the gas-phase reaction Pt(CO)3(PEt3) → Pt(CO)3 + PEt3; PBE0-D3(BJ); d_reactant(Pt-P), leaving ligand: 2.351 Å; total Wiberg-Mayer bond index to the leaving ligand: 0.36; relaxed stretching force constant of the bond being broken: 141 N/m; QTAIM charge of the leaving ligand in the reactant: 0.37 e; vertical bond dissociation energy, electronic energy only: 199 kJ/mol